Simulation summary

At the PBE level, an isolated sheet of Mo2Re2S5Se3 (remark: doubtful) shows an electron affinity of 4.17 eV.

According to PBE, a sheet of SnGeS4 (+1% uniaxial strain in its plane, at right angles to a shortest lattice vector) has an electron affinity of 5.62 eV.

According to HSE06, an isolated sheet of MoWO6 (remark: doubtful) has an electron affinity of 7.31 eV.

According to PBE, an isolated sheet of GaIn3Te4 (+3% biaxial strain in its plane) has an electron affinity of 4.47 eV.

At the revTPSS level, a sheet of WMoSe4 (+2% biaxial strain in its plane) shows an electron affinity of 4.13 eV.

According to PBEsol, a sheet of Cr2F3Cl3 (+2.4% uniaxial strain in its plane, at right angles to a shortest lattice vector) (remark: doubtful) has an electron affinity of 4.83 eV.

At the r²SCAN level, an isolated sheet of TiF3 (-2% biaxial strain in its plane) shows an electron affinity of 4.64 eV.

At the r²SCAN level, an isolated sheet of HfSTe (+1.5% biaxial strain in its plane) (remark: doubtful) shows an electron affinity of 5.26 eV.

According to HSE06@PBE, a sheet of Bi2Se2Te (+1.6% biaxial strain in its plane) has an electron affinity of 4.65 eV.

According to optB88-vdW, an isolated sheet of Sn2TiZrS8 has an electron affinity of 6.74 eV.

At the PBEsol level, an isolated sheet of AgBr (on the lattice of AgI) shows an electron affinity of 4.42 eV.

At the HSE06@PBE level, an isolated sheet of Al2SeS (remark: doubtful) shows an electron affinity of 3.73 eV.